Computed values

LaAuZnAl2 [No. 119] was studied in r²SCAN, where its volume equals 21 A^3/atom.